DFT results

perovskite polymorph of NaTaO<sub>3</sub>, (111) film, 0% epitaxial strain, P21/c structure; r2SCAN+rVV10 (remark: not checked against measurements; functionals give different space groups); average bond length d<sub>av</sub> of Na 2.514 Å; min. Na bond length 2.362 Å; effective coordination number (ECoN) of Na 7.7; greatest distance of any Na atom from its ideal site 0.16 Å; average bond length d<sub>av</sub> of Ta 1.978 Å; min. Ta bond length 1.976 Å